First-principles data

Calculations on AlVO₄ in R3̄, #148 with r²SCAN yield a K0 of 49 GPa.
With r²SCAN, we obtain for Mg₃Cu₂ in P4₂/mnm, #136 a mean atomic volume of 16.8 Å^3/atom.